Calculated properties

Task: estimate the r2SCAN+rVV10//rev-vdW-DF2 result for the reaction of adsorbed cyclo[CH(O)CHCHCHCH] with adsorbed O to adsorbed cyclo[CCHCH(O)CHCH] and OH on Ru(10-11) (remark: the same calculation in rev-vdW-DF2 missed its lab check).
Answer: E$_{act}$ vs. separately adsorbed reactants 1.62 eV

Task: estimate the HSE06 ΔSCF on r2SCAN+rVV10 geometries result for an N atom (in a molecule with no bond to the surface; bonded to H, N and C; donating an H bond to O) of intact adsorbed benzotriazole on (101) face of alpha-cristobalite SiO$_{2}$ carrying 4.9 hydroxyls per square nanometre as single silanols (0.61 nm⁻² coverage) (remark: not checked against measurements).
Answer: core-level N 1s binding-energy shift (relative to N bonded to H, C and N in gaseous benzotriazole) -0.18 eV

Task: estimate the LAK on r2SCAN geometries result for an H atom (neighbours Ga at 1.56 Å (which has 3 O); nearest O at 2.45 and 2.49 Å) at an O vacancy holding two H (charge +1; as one H on metal and a hydroxyl; the missing O was bonded to 1 In and 2 Ga; nearest metals Ga at 2.0 Å, Ga at 2.2 Å, In at 2.3 Å, Zn at 2.9 Å and Zn at 3.0 Å) in non-crystalline InGaZnO$_{4}$ (remark: a learned potential made the glass; it may ionize in a larger cell; this form is never the stable one in HSE06).
Answer: N$_{s}$↑ − N$_{s}$↓ in the atom's PAW sphere 0.007 electrons

Task: estimate the binary-encounter-Bethe (BEB) theory on Hartree-Fock orbitals with an ωB97M-V threshold result for gaseous SnCl2(SMe2) (name: dichloro(dimethyl sulfide)tin) (remark: not checked against measurements).
Answer: total electron ionization cross section at 70 eV 19.4 Å², total electron ionization cross section at 100 eV 18.3 Å², total electron ionization cross section at 200 eV 14.0 Å², total electron ionization cross section at 500 eV 7.92 Å² and total electron ionization cross section at 1000 eV 4.73 Å²

Task: estimate the DFT (r2SCAN) result for a pair made of a C-on-Si antisite and a C-on-Si antisite in 4H-SiC (space group P6$_{3}$mc) (4H polytype, charge +2, C1 symmetry, local vibrational mode: the 4th highest of 4 found about its light atoms, mostly of atoms other than the defect's C and C, in a phonon gap) (remark: its lab check passed, but had no case like this; the structure may be metastable in r2SCAN; the structure changed as it relaxed; further local modes may be missing).
Answer: ¹²C→¹³C isotope shift of the harmonic frequency for one C atom 1.84 Å from the defect's C -12.0 cm⁻¹

Q: What does RPBE//r2SCAN+rVV10 give for the reaction AsH2* → AsH* + H* (decomposition of an adsorbed fragment; the group's H moves to a surface Si atom that is two bonds from its site, and its As atom bonds to a surface Si atom that is two bonds from its site) at the two atoms of one dimer (Si-AsH2 and Si-H) on (001)-(2×1) surface of Si, clean away from the reaction site (2.36 nm² simulation cell) (remark: not checked against measurements; a bare dimer is flat rather than buckled in some state; its electronic state is in doubt)?
A: The reaction energy, E(products) − E(reactants) is -0.40 eV.

Task: estimate the RPBE-D3//r2SCAN+rVV10 result for SiMe3(NHSiMe3) adsorbed on bare monoclinic ZrO2(-111) (coverage 0.75 per nm², reacted: split into SiC3H9 (on O) and SiC3H10N (on Zr), 1 Si-N bond opened) (remark: not checked against measurements; other products may be lower).
Answer: reactive adsorption energy E$_{ads}$ vs. gas-phase adsorbate (more negative = stronger binding) -1.89 eV

Task: estimate the DFT (r2SCAN) result for monoclinic HfO$_{2}$ (space group P2$_{1}$/c) (baddeleyite cell with a < b < c and β = 100°, uniaxially strained normal to the (100) plane at fixed in-plane lattice parameters).
Answer: true tensile stress at 1.2% strain 4.36 GPa, true tensile stress at 3% strain 11.0 GPa, true tensile stress at 6% strain 21.5 GPa and true tensile stress at 9% strain 30.1 GPa

Task: estimate the rev-vdW-DF2//r2SCAN+rVV10 result for the etch reaction 1/2 Al2O3(s) + 3 HCl(g) + pyridine(g) → AlCl3(py)(g) + 1.5 H2O(g) (py = pyridine) of bulk Al2O3 (space group R-3c) (remark: only r2SCAN+rVV10 has a lab check's verdict).
Answer: overall energy of reaction per atom etched -0.34 eV